{"compound": "SiH₃Br* → SiH₃* + Br* on Si-terminated C54-TiSi₂(111) (17.6 preadsorbed Si/nm²)", "system": "lateral cell area: 1.36 nm²", "method": "rev-vdW-DF2", "remark": "the layer has a lower arrangement that the search missed; the surface itself rearranges; counts from the reactant's rearranged layer; the search may have missed a lower arrangement of the layer", "stretched Si-Br bond length in the TS geometry (bond breaking) [Å]": 2.46, "modulus of the imaginary harmonic frequency of the transition structure on a rigid slab [cm⁻¹]": 96, "net Bader charge of the adsorbate at the transition state [e]": -0.08, "change in forward activation energy on including zero-point energy [eV]": -0.02}